In_Au in GaAu2MgBa (I-4m2, tetragonal) (1-in-10 replacement) was studied in hybrid DFT (HSE06), where its density of states within about 0.4 eV of the Fermi level equals 0.456 states/eV per atom.